{"compound": "hafnium tin sulfide Hf3SnS8", "space_group": "P2/m, No. 10", "system": "two-dimensional crystal, 1-layer-thick film", "method": "r2SCAN+rVV10", "valence band maximum below the vacuum level [eV]": 6.9}
{"compound": "ZnInPS (11-20) surface", "space_group": "R3m, No. 160", "system": "12.0 Å thick film", "method": "HISS", "valence band maximum below the vacuum level [eV]": 6.2}
{"compound": "zirconium tin platinum selenide ZrSn2PtSe8", "space_group": "C2, No. 5", "system": "two-dimensional crystal, 1-layer-thick film", "method": "DFT-LDA", "valence band maximum below the vacuum level [eV]": 6.0}
{"compound": "Cs2BaI4", "space_group": "C2/m", "system": "(010) surface, 10.2 Å film", "method": "HISS", "valence band maximum below the vacuum level [eV]": 6.6}
{"compound": "Sn2O3", "space_group": "R-3", "system": "sheet, 2 layers", "method": "sX-LDA", "valence band maximum below the vacuum level [eV]": 5.8}
{"compound": "ordered WSe1.5Te0.5", "space_group": "Pm, No. 6", "system": "two-dimensional crystal, 1-layer-thick film", "method": "r2SCAN+rVV10", "remark": "doubtful", "valence band maximum below the vacuum level [eV]": 5.3}
{"compound": "Pb2CdS3", "space_group": "Immm", "system": "(001) surface, 18.2 Å film", "method": "LAK", "valence band maximum below the vacuum level [eV]": 4.5}
{"compound": "RaPo", "space_group": "Fm-3m", "system": "(001) surface, 14.6 Å film", "method": "GGA-PBEsol", "valence band maximum below the vacuum level [eV]": 4.2}
{"compound": "Sr2SiO4", "space_group": "Fddd", "system": "(001) surface, 6.4 Å film", "method": "HSE", "valence band maximum below the vacuum level [eV]": 6.8}
{"compound": "zirconium disulphide", "system": "Se substituting for S in a sheet, with 2.08% selenium", "method": "GGA-PBEsol", "valence band maximum below the vacuum level [eV]": 6.4}
{"compound": "zinc tungsten nitride ZnWN2", "space_group": "P6_3/mmc, No. 194", "system": "(11-20) surface plane, 7.2 Å thick film", "method": "r2SCAN+SOC", "valence band maximum below the vacuum level [eV]": 4.0}
{"compound": "HfSn2GeO8 (001) surface", "space_group": "Immm, No. 71", "system": "10.0 Å thick film", "method": "HSE", "valence band maximum below the vacuum level [eV]": 8.1}
{"compound": "ZrPt2S2Se4", "space_group": "Cm, No. 8", "system": "two-dimensional crystal, 1-layer-thick film", "method": "HSE06+D3", "remark": "doubtful", "valence band maximum below the vacuum level [eV]": 6.1}
{"compound": "lithium iridium oxide Li4IrO4", "space_group": "I4/m, No. 87", "system": "(101) surface plane, 9.8 Å thick film", "method": "r²SCAN", "remark": "not the ground state", "valence band maximum below the vacuum level [eV]": 4.4}
{"compound": "MgB2F8", "space_group": "C2/m, No. 12", "system": "two-dimensional crystal, N = 2 layers", "method": "rVV10", "valence band maximum below the vacuum level [eV]": 10.5}
{"compound": "4H-AgI", "space_group": "P63mc", "system": "sheet, 1 layer", "method": "DFT-LDA", "valence band maximum below the vacuum level [eV]": 5.8}
{"compound": "zinc zirconium fluoride Zn2ZrF8", "space_group": "C2/m, No. 12", "system": "(100) surface plane, 9.4 Å thick film", "method": "vdW-DF3-opt2", "valence band maximum below the vacuum level [eV]": 8.6}
{"compound": "erbium oxyselenide (11-20) surface", "space_group": "P-3m1, No. 164", "system": "3.7 Å thick film", "method": "GGA-PBEsol", "valence band maximum below the vacuum level [eV]": 4.8}
{"compound": "CsK2Cl3", "space_group": "Immm", "system": "(010) surface, 9.8 Å film", "method": "r²SCAN", "valence band maximum below the vacuum level [eV]": 6.3}
{"compound": "barium tin oxide BaSn2O3", "space_group": "Imma, No. 74", "system": "(001) surface plane, 5.1 Å thick film", "method": "HSE", "valence band maximum below the vacuum level [eV]": 4.7}
{"compound": "AgP2BiSe6", "space_group": "R-3, No. 148", "system": "two-dimensional crystal, 1-layer-thick film", "method": "r2SCAN+rVV10", "remark": "doubtful", "valence band maximum below the vacuum level [eV]": 5.8}
{"compound": "AlB3As4", "space_group": "R3m", "system": "(11-20) surface, 7.0 Å film", "method": "r²SCAN", "valence band maximum below the vacuum level [eV]": 5.3}
{"compound": "CdHgS2", "space_group": "R3m", "system": "(11-20) surface, 4.1 Å film", "method": "GGA-PBEsol", "valence band maximum below the vacuum level [eV]": 5.7}
{"compound": "radium oxide", "system": "slab model of the (11-20) surface, thickness: approx. 12 Å", "method": "HSE", "valence band maximum below the vacuum level [eV]": 2.6}
{"compound": "yttrium molybdenum nitride YMoN3", "space_group": "P2_1/m, No. 11", "system": "(010) surface plane, 3.6 Å thick film", "method": "HSE", "valence band maximum below the vacuum level [eV]": 4.9}
{"compound": "ordered Mg0.75Zn0.25O (010) surface", "space_group": "Cm, No. 8", "system": "6.6 Å thick film", "method": "GGA-PBEsol", "valence band maximum below the vacuum level [eV]": 5.6}
{"compound": "LaPtBi", "space_group": "P63mc", "system": "(11-20) surface, 9.4 Å film", "method": "v2-sregTM", "valence band maximum below the vacuum level [eV]": 3.9}
{"compound": "Sb2STe2", "system": "two-dimensional crystal", "method": "HSE", "remark": "doubtful", "valence band maximum below the vacuum level [eV]": 5.8}
{"compound": "magnesium cadmium zinc oxide MgCdZn4O6", "space_group": "C2/m, No. 12", "system": "(100) surface plane, 13.0 Å thick film", "method": "GGA-PBEsol", "valence band maximum below the vacuum level [eV]": 5.5}
{"compound": "MgCuAs", "space_group": "P3m1", "system": "(11-20) surface, 4.1 Å film", "method": "r²SCAN", "valence band maximum below the vacuum level [eV]": 4.8}
{"compound": "magnesium zinc fluoride MgZn2F6", "space_group": "P-31m, No. 162", "system": "(10-10) surface plane, 17.7 Å thick film", "method": "vdW-DF3-opt2", "valence band maximum below the vacuum level [eV]": 8.1}
{"compound": "rhombohedral chromic chloride", "space_group": "R-3, No. 148", "system": "two-dimensional crystal, N = 2 layers", "method": "mBEEF", "valence band maximum below the vacuum level [eV]": 7.8}